* L12 LaPd3 (No. 221): r²SCAN modulus of rigidity 46.9 GPa, Young's modulus (Y) 124 GPa, Poisson's ratio (μ) 0.33, density ρ 10.3 g/cc, bulk modulus 119 GPa, universal anisotropy factor AU 0.02
* CsK2InBr6 (No. 146): r2SCAN+rVV10 In 5p orbital occupancy per atom 1.5, Br 4p orbital occupancy per atom 5.6, band center ε_4p − E_VBM of occupied Br states -0.80 eV
* Sn2OF5 (No. 12): r²SCAN single-crystal elastic constant C46 2.2 GPa
* Rb2SrCuF6 (No. 139): r²SCAN net spin moment 0.00 μ_B/atom
* Ra3TiS5 (I4/mcm): r2SCAN+rVV10 atomic volume 29.2 Å³ per atom
* C15H8O7S (P-1): r2SCAN+rVV10 shifted to the HSE06 gap real part of the refractive index at 589 nm with the electric field 49° off the b axis 1.62, principal refractive index at 589 nm (40° from a) 2.26, n at 589 nm along the indicatrix axis 39° from the crystallographic c axis 2.83
* La2AgAu6 (No. 164): r²SCAN imaginary dielectric function ε2 (interband only) at 0.5 eV 70, imaginary dielectric function ε2 (interband only) at 0.75 eV 40, imaginary dielectric function ε2 (interband only) at 1 eV 24, imaginary dielectric function ε2 (interband only) at 1.25 eV 24, imaginary dielectric function ε2 (interband only) at 1.5 eV 22, imaginary dielectric function ε2 (interband only) at 2 eV 12
* BaCuScTeSe2 (No. 63): r2SCAN+rVV10 average Bader charge of Ba 1.43 e, average Bader charge of Cu 0.22 e, average Bader charge of Sc 1.77 e, average Bader charge of Te -1.01 e, average Bader charge of Se -1.20 e
* V5CrSi2 (No. 115): r²SCAN net spin moment 0.00 μ_B/atom
* Ta5Cr4Rh (No. 123): r²SCAN net spin moment with SOC 1.79 μB per formula unit
* V3Mn4Fe (No. 123): r²SCAN imaginary dielectric function ε2 (interband only) at 0.5 eV 67, imaginary dielectric function ε2 (interband only) at 0.75 eV 46, imaginary dielectric function ε2 (interband only) at 1 eV 35, imaginary dielectric function ε2 (interband only) at 1.25 eV 22, imaginary dielectric function ε2 (interband only) at 1.5 eV 21, imaginary dielectric function ε2 (interband only) at 2 eV 17
* Mg15Ga (No. 187): r²SCAN ħω_p (intraband, unscreened) 5.77 eV, energy of the lowest-lying plasmon 11.19 eV, −ε1/ε2 at 633 nm 3.0, solar absorptance of an opaque sample 11 %, VLT (10 nm film) 21 %, spectral extent of optical hyperbolicity 0.00 eV
* La2CuTiO6 (No. 14): HSE06 largest unsigned sphere-projected magnetic moment among copper sites 0.76 μ_B
* La5Mg4Ga (No. 123): r²SCAN (remark: metallic, and in good metals electrons carry most of the heat) K/μ 1.82, longitudinal sound velocity vL 3.69 km s⁻¹, transverse sound velocity 2.08 km s⁻¹, mean sound velocity vm 2.31 km s⁻¹, Debye temperature 220 K, lower limit of lattice thermal conductivity 0.45 W/(m K)
* C9H10EuN3O9 (No. 2): r2SCAN+rVV10 shortest O–H bond length 0.97 angstrom, shortest N–H bond length 1.03 angstrom, shortest C–H bond length 1.08 angstrom, shortest C–O bond length 1.25 angstrom, N–N nearest-neighbor distance 1.30 angstrom, shortest C–N bond length 1.35 angstrom
* VMnSi (No. 189): r²SCAN V 3d partial density of states at the Fermi level per eV per V atom 1.07, Mn 3d partial density of states at the Fermi level per eV per Mn atom 0.68, Si 3p partial density of states at the Fermi level per eV per Si atom 0.11
* La3Rh2B2P3 (No. 139): r²SCAN (remark: metallic, and in good metals electrons carry most of the heat) K/μ 2.30, longitudinal sound velocity vL 5.24 km s⁻¹, transverse sound velocity 2.75 km s⁻¹, mean sound velocity vm 3.07 km s⁻¹, Debye temperature 340 K, lower limit of lattice thermal conductivity 0.82 W/(m K)
* RaBiO2Br (No. 63): r2SCAN+rVV10 calculated energy gap 3.41 eV
* Ba2BrF3 (No. 164): r²SCAN formation energy per atom -3.78 eV per atom
* Hf2Co6B (No. 123): r²SCAN μ0M 0.33 T, spin polarization P at the Fermi energy -87 %
* As2TeSe6 (C2/m): r2SCAN+rVV10 single-crystal elastic constant C46 8.8 GPa
* Ca3PtAg2 (No. 65): r²SCAN density of states at the Fermi level 0.59 per eV per atom
* Sr8InBi5 (No. 82): HSE06 calculated energy gap 0.00 eV
* C8H18O12U (No. 2): r2SCAN+rVV10 energy above the ground-state hull 90 meV atom⁻¹, cohesion energy 4.68 eV per atom, density ρ 2.52 g/cc, ΔHf (incl. SOC) -0.993 eV per atom
* Hf2TiNi2Pd2As4 (Pm): r²SCAN formation energy per atom -0.77 eV per atom
* Sc3Au2In3 (No. 189): r²SCAN calculated electronic band gap Eg with SOC included 0.00 eV
* Cs3Ag2HgCl9 (No. 164): r2SCAN+rVV10 λ at the reflectance dip 510 nm, dip reflectivity R_dip 2 %
* K4NaPu3O12 (No. 229): r²SCAN net spin moment 0.15 μ_B/atom
* Mg4RhPd3 (No. 166): r²SCAN atomic volume 15.3 Å³ per atom
* Cs2Pt(CN)4Cl2 (C2/c): r²SCAN N 2p orbital occupancy per atom 3.6, band center ε_2p − E_VBM of occupied N states -1.64 eV, Cl 3p orbital occupancy per atom 5.4, band center ε_3p − E_VBM of occupied Cl states -1.10 eV
* PdTe2Se (No. 2): r2SCAN+rVV10 average Bader charge of Pd -0.18 e, average Bader charge of Te 0.19 e, average Bader charge of Se -0.20 e
* Ho5Ru19P12 (No. 189): r²SCAN Bader volume averaged over Ho sites 14.6 Å^3, Bader volume averaged over Ru sites 15.4 Å^3, Bader volume averaged over P sites 13.6 Å^3